Calculated properties

crystal, space group, system, functional, remark, result
C, Fd-3m, "vacancy of C, charge -1, spin 3/2, about Td symmetry, nucleus: C with 4 C at 1.54 to 1.55 Å, 2.44 Å from the atom with the most spin, mean of 12 alike", r2SCAN on HSE06 geometries, in a test radical the isotropic part was over 25% off the all-electron value, isotropic HFCC for ¹³C 11.7 MHz; axial component b of the carbon-13 hyperfine tensor (A∥ = a + 2b) 1.50 MHz
4H-carborundum, "P6_3mc, #186", "P-vacancy pair (P_Si–V_C), 4H polytype, charge 0, spin 1/2, on the quasi-cubic site of C and the quasi-cubic site of Si, about Cs symmetry, nucleus: C with 4 Si at 1.87 to 1.89 Å, 1.89 Å from the atom with the most spin, mean of 2 alike", DD-PBE0 on HSE06 geometries, -, isotropic HFCC for ¹³C 18.7 MHz; axial component b of the carbon-13 hyperfine tensor (A∥ = a + 2b) 3.61 MHz; N↑ − N↓ in the atom's Voronoi cell 0.039 electrons